We ran HSE06 on r2SCAN geometries on slip by 1/3[-12-10] on (10-10) in GaN (space group P63mc) (between atomic planes 1.84 Å apart, with 2×10²⁰ free electrons per cm³) (remark: not checked against measurements) and found that its unstable stacking fault energy (relaxed only along the normal) is 2576 mJ/m².

We ran DFT-r2SCAN on the γ-line for a rigid shift of 1/3[-1-123] on the (11-22) plane of InAs (space group P6_3mc) (between atomic planes 1.38 Å apart) (remark: not checked against measurements) and found that its unstable stacking fault energy (also relaxed sideways) is 1298 mJ/m² and its fraction of the slip at the energy's maximum (also relaxed sideways) is 0.75.

When slip by 1/6[11-2] on (111) in ZnTe (space group F-43m) (in the glide set, with 10×10²⁰ free holes per cm³) is calculated with DFT-r2SCAN (remark: not checked against measurements), the unstable stacking fault energy (relaxed only along the normal) is 511 mJ/m², the fraction of the slip at the energy's maximum (relaxed only along the normal) is 0.5, the greatest restoring stress (relaxed only along the normal) is 7.25 GPa and the fault energy after the whole slip (relaxed only along the normal) is 21.9 mJ/m².

We ran PBEsol on r2SCAN geometries on slip by 1/6[11-2] on (111) in BN (space group F-43m) (in the glide set, under 3% tensile strain along the plane's normal, counting the work against that constant stress) (remark: not checked against measurements) and found that its unstable stacking fault energy (relaxed only along the normal) is 3411 mJ/m² and its fault energy after the whole slip (relaxed only along the normal) is 81.3 mJ/m².

We ran PBEsol on r2SCAN geometries on slip by 1/6[-1-12] on (111) in MgO (space group Fm-3m) (remark: not checked against measurements) and found that its unstable stacking fault energy (relaxed only along the normal) is 1551 mJ/m² and its fault energy after the whole slip (relaxed only along the normal) is 1550 mJ/m².

We ran DFT-r2SCAN on the γ-line for a rigid shift of 1/2[1-10] on the (111) plane of GaSb (space group F-43m) (in the shuffle set, under 3% compressive strain along the plane's normal, counting the work against that constant stress) (remark: not checked against measurements) and found that its unstable stacking fault energy (also relaxed sideways) is 968 mJ/m² and its fraction of the slip at the energy's maximum (also relaxed sideways) is 0.5.

When the γ-line for a rigid shift of 1/2[1-11] on the (110) plane of Mo (space group Im-3m) (under 3% tensile strain along the plane's normal, counting the work against that constant stress) is calculated with RPBE on r2SCAN geometries (remark: not checked against measurements), the unstable stacking fault energy (relaxed only along the normal) is 1142 mJ/m².

When the γ-line for a rigid shift of 1/2[1-11] on the (110) plane of CoAl (space group Pm-3m) (under 3% compressive strain along the plane's normal, counting the work against that constant stress) is calculated with RPBE on r2SCAN geometries (remark: not checked against measurements), the unstable stacking fault energy (relaxed only along the normal) is 1564 mJ/m² and the fault energy after the whole slip (relaxed only along the normal) is 1468 mJ/m².

When the γ-line for a rigid shift of 1/3[2-1-10] on the (01-10) plane of TiSi2 (space group P6_222) (between atomic planes 0.66 Å apart) is calculated with PBEsol on r2SCAN geometries (remark: not checked against measurements), the unstable stacking fault energy (also relaxed sideways) is 2124 mJ/m².

We ran DFT-r2SCAN on the γ-line for a rigid shift of 1/2[1-10] on the (111) plane of C (space group Fd-3m) (in the shuffle set, with 10×10²⁰ free holes per cm³) (remark: not checked against measurements) and found that its unstable stacking fault energy (also relaxed sideways) is 8620 mJ/m² and its fraction of the slip at the energy's maximum (also relaxed sideways) is 0.5.

When the γ-line for a rigid shift of 1/3[2-1-10] on the (0001) plane of SiC (space group P6_3mc) (4H polytype, in the shuffle set, with 2×10²⁰ free electrons per cm³) is calculated with PBEsol on r2SCAN geometries (remark: not checked against measurements), the unstable stacking fault energy (also relaxed sideways) is 3528 mJ/m².

We ran DFT-r2SCAN on the γ-line for a rigid shift of 1/6[11-2] on the (111) plane of AlAs (space group F-43m) (in the glide set, with 10×10²⁰ free holes per cm³) (remark: not checked against measurements) and found that its unstable stacking fault energy (relaxed only along the normal) is 1021 mJ/m², its fraction of the slip at the energy's maximum (relaxed only along the normal) is 0.5, its greatest restoring stress (relaxed only along the normal) is 14.13 GPa and its fault energy after the whole slip (relaxed only along the normal) is 23.4 mJ/m².

We ran LDA on r2SCAN geometries on slip by 1/2[1-10] on (111) in ZnSe (space group F-43m) (in the shuffle set, with 2×10²⁰ free electrons per cm³) (remark: not checked against measurements) and found that its unstable stacking fault energy (also relaxed sideways) is 729 mJ/m².

When the γ-line for a rigid shift of 1/2[1-11] on the (110) plane of WSi2 (space group I4/mmm) (between atomic planes 2.27 Å apart) is calculated with DFT-r2SCAN (remark: not checked against measurements), the unstable stacking fault energy (also relaxed sideways) is 2242 mJ/m² and the fraction of the slip at the energy's maximum (also relaxed sideways) is 0.72.

When the γ-line for a rigid shift of 1/3[-12-10] on the (10-10) plane of ZnO (space group P6_3mc) (between atomic planes 1.89 Å apart, under 3% tensile strain along the plane's normal, counting the work against that constant stress) is calculated with PBEsol on r2SCAN geometries (remark: not checked against measurements), the unstable stacking fault energy (relaxed only along the normal) is 1078 mJ/m².

When the γ-line for a rigid shift of 1/6[11-2] on the (111) plane of ZnS (space group F-43m) (in the glide set, with 10×10²⁰ free electrons per cm³) is calculated with LDA on r2SCAN geometries (remark: not checked against measurements), the unstable stacking fault energy (relaxed only along the normal) is 868 mJ/m² and the fault energy after the whole slip (relaxed only along the normal) is 24.6 mJ/m².

When the γ-line for a rigid shift of 1/3[-12-10] on the (10-11) plane of Mg (space group P6_3/mmc) is calculated with RPBE on r2SCAN geometries (remark: not checked against measurements), the unstable stacking fault energy (relaxed only along the normal) is 306 mJ/m².

We ran LDA on r2SCAN geometries on [001](110) slip in CuBe (space group Pm-3m) (remark: not checked against measurements; the true top may lie between two points) and found that its unstable stacking fault energy (also relaxed sideways) is 755 mJ/m².

When [001](100) slip in RhAl (space group Pm-3m) is calculated with DFT-r2SCAN (remark: not checked against measurements), the unstable stacking fault energy (relaxed only along the normal) is 1704 mJ/m², the fraction of the slip at the energy's maximum (relaxed only along the normal) is 0.5 and the greatest restoring stress (relaxed only along the normal) is 21.16 GPa.

When the γ-line for a rigid shift of 1/2[1-10] on the (111) plane of InP (space group F-43m) (in the shuffle set, with 10×10²⁰ free holes per cm³) is calculated with HSE06 on r2SCAN geometries (remark: not checked against measurements), the unstable stacking fault energy (also relaxed sideways) is 923 mJ/m².

We ran DFT-r2SCAN on the γ-line for a rigid shift of 1/3[2-1-10] on the (0001) plane of GaAs (space group P6_3mc) (in the shuffle set) (remark: not checked against measurements) and found that its unstable stacking fault energy (also relaxed sideways) is 1256 mJ/m² and its fraction of the slip at the energy's maximum (also relaxed sideways) is 0.5.

We ran LDA on r2SCAN geometries on slip by [001] on (110) in FeAl (space group Pm-3m) (remark: not checked against measurements; the true top may lie between two points) and found that its unstable stacking fault energy (also relaxed sideways) is 882 mJ/m².

When slip by 1/2[1-10] on (111) in Cu3Au (space group Pm-3m) (between atomic planes 2.22 Å apart, under 3% tensile strain along the plane's normal, counting the work against that constant stress) is calculated with PBEsol on r2SCAN geometries (remark: not checked against measurements), the unstable stacking fault energy (also relaxed sideways) is 238 mJ/m².

We ran HSE06 on r2SCAN geometries on the γ-line for a rigid shift of 1/3[-12-10] on the (10-10) plane of BeO (space group P6_3mc) (between atomic planes 1.54 Å apart, under 2% tensile biaxial strain in the plane) (remark: not checked against measurements) and found that its unstable stacking fault energy (relaxed only along the normal) is 2760 mJ/m².

We ran RPBE on r2SCAN geometries on slip by [100] on (010) in TaAl3 (space group I4/mmm) (between atomic planes 1.92 Å apart) (remark: not checked against measurements) and found that its unstable stacking fault energy (relaxed only along the normal) is 1947 mJ/m².

We ran LDA on r2SCAN geometries on the γ-line for a rigid shift of 1/3[-12-10] on the (10-10) plane of Cd (space group P6_3/mmc) (remark: not checked against measurements) and found that its unstable stacking fault energy (relaxed only along the normal) is 430 mJ/m².

When [100](001) slip in W (space group Pm-3n) (between atomic planes 1.26 Å apart) is calculated with PBEsol on r2SCAN geometries (remark: not checked against measurements), the unstable stacking fault energy (relaxed only along the normal) is 3581 mJ/m².

When slip by 1/6[11-2] on (111) in Al (space group Fm-3m) (under 3% compressive strain along the plane's normal, counting the work against that constant stress) is calculated with RPBE on r2SCAN geometries (remark: not checked against measurements), the unstable stacking fault energy (relaxed only along the normal) is 206 mJ/m² and the fault energy after the whole slip (relaxed only along the normal) is 146 mJ/m².

We ran LDA on r2SCAN geometries on [001](010) slip in TiSi (space group Pnma) (between atomic planes 1.82 Å apart, axes b < c < a) (remark: not checked against measurements) and found that its unstable stacking fault energy (relaxed only along the normal) is 2346 mJ/m².

When [0001](10-10) slip in AlN (space group P6_3mc) (between atomic planes 1.79 Å apart) is calculated with DFT-r2SCAN (remark: not checked against measurements; a relaxation didn't converge; the crystal came apart on this path, so it's no barrier to slip), the unstable stacking fault energy (relaxed only along the normal) is 5402 mJ/m², the fraction of the slip at the energy's maximum (relaxed only along the normal) is 0.44 and the greatest restoring stress (relaxed only along the normal) is 48.52 GPa.

We ran LDA on r2SCAN geometries on slip by [010] on (-201) in Ga2O3 (space group C2/m) (between atomic planes 1.07 Å apart, axes b < c < a) (remark: not checked against measurements) and found that its unstable stacking fault energy (relaxed only along the normal) is 1268 mJ/m².

We ran RPBE on r2SCAN geometries on the γ-line for a rigid shift of 1/3[-12-10] on the (10-10) plane of Zr (space group P6_3/mmc) (under 3% compressive strain along the plane's normal, counting the work against that constant stress) (remark: not checked against measurements) and found that its unstable stacking fault energy (relaxed only along the normal) is 304 mJ/m².